At the MACE-MPA-0 (machine-learned potential) level, strontium zirconium trioxide (SrZrO3) in R-3c shows a formation energy per atom of -3.40 eV atom⁻¹. As measured, SrZrO3 (Pnma) has a formation enthalpy of -1767.3 kJ/mol (298 K).

At the PET-OMat-S (machine-learned potential) level, cadmium germanium nitride (CdGeN2) in R-3m shows a formation energy per atom of 0.69 eV atom⁻¹.

According to vdW-DF2, Ge3S5Se in R3 has a formation energy per atom of -0.16 eV atom⁻¹.

At the r²SCAN level, AlInNb2O8 in Cm shows a formation energy per atom of -2.78 eV atom⁻¹.

According to r²SCAN, ZrNiSi in Imma has a formation energy per atom of -0.74 eV atom⁻¹.

At the HSE06 level, Sc3Pd2Ga3Si in P-62m shows a formation energy per atom of -0.86 eV atom⁻¹.

At the optB86b-vdW level, ScGeSbTe4 in R3m (remark: doubtful: it includes the strain energy of another functional's geometry) shows a formation energy per atom of -0.51 eV atom⁻¹.

According to r²SCAN, ZnIn2SnP4 in I-42m has a formation energy per atom of -0.32 eV atom⁻¹.